{"compound": "a-InGaZnO (In:Ga:Zn = 2:1:1)", "system": "In atom (bonded to 5 O; 2.27 Å from the defect) at an O vacancy (charge +2; the missing O was bonded to 3 In and 1 Ga; nearest metals In at 2.2 Å, In at 2.3 Å, Ga at 2.4 Å, In at 2.5 Å and In at 3.3 Å)", "method": "HSE06 on r²SCAN geometries", "remark": "such values missed their lab check, which had only other elements; a learned potential made the glass", "quadrupole coupling C_Q of ¹¹⁵In [MHz]": 366}
{"compound": "clean Ir(111)", "system": "C atom (in C6H18N3Si; bonded to 3 H and N; C-N 1.45 Å) of reacted SiH(NMe2)3 (split into C6H18N3Si (on Ir) and H (on Ir)), adsorption density 0.98 nm⁻²", "method": "PBEsol ΔSCF on r²SCAN+rVV10 geometries", "remark": "not checked against measurements; other products may be lower; the hole is probably overscreened in this small cell", "core-level C 1s binding-energy shift (relative to C bonded to 3 H and N in gaseous SiH(NMe2)3, after adding the adsorbate-free surface's work function) [eV]": 0.13}
{"compound": "Ga1 N1", "system": "Cd on the Ga site next to Sn on the Ga site, charge +1, spin 1/2, about Cs symmetry, nucleus: N with 3 Ga at 1.95 Å and 1 Cd at 2.25 Å, with the most spin", "method": "HSE06", "principal ¹⁴N hyperfine value (smallest in size) [MHz]": -6.88, "principal ¹⁴N hyperfine value (middle in size) [MHz]": -6.90, "principal ¹⁴N hyperfine value (largest in size) [MHz]": 76.1, "core-polarization part of the isotropic ¹⁴N hyperfine coupling [MHz]": -28.3}
{"compound": "gas-phase ion-pair formation e⁻ + Mg(SiMe3)Cl → Mg(SiMe3)⁺ + Cl⁻ + e⁻", "method": "r²SCAN-D4//ωB97X-D3(BJ)", "remark": "not checked against measurements", "thermochemical threshold energy at 0 K [eV]": 7.13}
{"compound": "amorphous In-Ga-Zn oxide (In:Ga:Zn = 3:1:1)", "system": "O atom (bonded to 3 In and 1 Zn; 3.07 Å from the defect) at an O vacancy holding one H (charge +1; as H on metal; the missing O was bonded to 2 In and 2 Zn; nearest metals Zn at 1.9 Å, Zn at 1.9 Å, In at 2.1 Å, In at 2.5 Å and Zn at 3.7 Å)", "method": "r2SCAN", "remark": "such values missed their lab check; a learned potential made the glass", "quadrupole coupling C_Q of ¹⁷O [MHz]": 1.03, "field-gradient asymmetry η": 0.78}
{"compound": "reactant complex of the gas-phase abstraction Co(acac)2 + O → Co(CH3C(O)CHC(CH2)O)(acac) + OH", "system": "sextet; acac: acetylacetonate", "method": "ωB97X-D3(BJ)", "C-H distance (bond that the reaction breaks) [Å]": 1.10, "C-H Mayer bond order (bond that the reaction breaks)": 0.95, "O-H distance (bond that the reaction forms) [Å]": 4.54, "O-H Mayer bond order (bond that the reaction forms)": 0.00}
{"compound": "Al3 Ru2", "space_group": "I4/mmm", "system": "Ti on the Ru site", "method": "optB86b-vdW on r²SCAN geometries", "remark": "not checked against measurements", "solution energy (against bulk Ti and bulk Ru) [eV]": 0.92}
{"compound": "monoclinic HfO₂", "system": "Br on the O site, charge 0, spin 1/2, on the O site with 3 Hf at a mean 2.08 Å, about C1 symmetry, nucleus: Hf with 6 O at 2.08 to 2.24 Å and 1 Br at 2.49 Å, with the most spin", "method": "HSE06", "remark": "hardly checked against measurements for such a metal; the orbital term is left out, and may be large; the isotropic part lacks core polarization", "isotropic ¹⁷⁷Hf hyperfine coupling a [MHz]": -25.9, "axial ¹⁷⁷Hf hyperfine coupling b (A∥ = a + 2b) [MHz]": -7.35}
{"compound": "shorted metal-ferroelectric-metal structure of Pca2_1 Hf₀.₅Zr₀.₅O₂(001) with N-terminated TiN(111) as top and bottom electrodes", "system": "monodomain ordered-alloy film 8 cation layers thick, rock-salt TiN strained into registry with it, atomically sharp interfaces, cubic fluorite taken as zero polarization, H added to the top interface at 1/2 per outermost cation, Pup state (toward the top electrode)", "method": "r²SCAN+rVV10", "remark": "not checked against measurements; an electrode reconstructed", "out-of-plane zero-field polarization of the structure in the film's middle (counted from cubic fluorite) [μC/cm²]": 66.4, "electric displacement field in the film's middle [μC/cm²]": 69.8, "out-of-plane strain in the film's middle (relative to the bulk at the same in-plane lattice) [%]": -0.7}
{"compound": "one nitrogen atom introduced into the amorphous Ru₈₀P₂₀ structure", "system": "mean of the model structures", "method": "r²SCAN on a learned potential's geometries", "remark": "a learned potential made the glass; too high, as those sites weren't relaxed in DFT", "median energy of its other sites above the most stable [eV]": 1.35}
{"compound": "a-In₂O₃", "system": "In atom (bonded to 5 O; to 6 O without the defect; 2.82 Å from the defect) at an O vacancy (charge 0; the missing O was bonded to 4 In; nearest metals In at 1.9 Å, In at 2.1 Å, In at 2.3 Å, In at 2.8 Å and In at 3.9 Å)", "method": "r2SCAN", "remark": "such values missed their lab check, which had only other elements; a learned potential made the glass; the structure isn't a minimum in HSE06; it may ionize in a larger cell", "quadrupole coupling C_Q of ¹¹⁵In [MHz]": 293, "field-gradient asymmetry η": 0.54}
{"compound": "a vacancy of Ta in amorphous Ta40W35Si25", "system": "mean over sites", "method": "PBEsol on r²SCAN geometries", "remark": "not checked against measurements; a learned potential made the glass; only 2 sites gave a value; sites were chosen for an easy hop of the host's atom", "barrier for a neighbouring Ta atom to hop in [eV]": 0.87}
{"compound": "orthorhombic Pca2₁ ZrO₂", "system": "+2% biaxially strained (011) film, homogeneous polarization reversal by polar/spacer layer interchange", "method": "HSE06 on r²SCAN+rVV10 geometries", "theoretical band gap (at the transition state) [eV]": 5.8}
{"compound": "H-covered Si(001)-2×1", "system": "reaction Si(SiH3)4(g) + H* → Si(SiH3)3* + SiH4(g) (exchange with a surface group; the two bonds swap partners) at a surface Ge atom next to Si, periodic surface cell, 2.36 nm²", "method": "RPBE//r²SCAN+rVV10", "remark": "not checked against measurements", "adsorption energy before reaction (negative if bound) [eV]": 0.51, "reaction energy (from the separated reactants to the separated products) [eV]": 0.22}
{"compound": "β-Ga2O3", "space_group": "C2/m", "system": "Li on Ga's site, charge -1, spin 1/2, on the Ga site with 4 O at a mean 1.84 Å, about Cs symmetry, nucleus: Ga with 6 O at 1.93 to 2.12 Å, 4.7 Å from the atom with the most spin, mean of 2 alike", "method": "HSE06", "quadrupole coupling eQVzz/h of ⁶⁹Ga [MHz]": 12.8, "field-gradient asymmetry η": 0.08, "net spin on the atom (in its Voronoi cell) [electrons]": 0.000}
{"compound": "HF-treated Al₂O₃(0001) (alpha phase, bare before treatment, 7.3 molecules adsorbed per nm²)", "system": "reaction HF(g) → HF(surface, split or whole), 1.37 nm^2 surface supercell", "method": "HSE06//r²SCAN+rVV10", "remark": "not checked against measurements; a rebuilt layer, which a real surface needn't reach", "mean reaction energy (from 5.1 per nm² up to this coverage) [eV]": -1.68}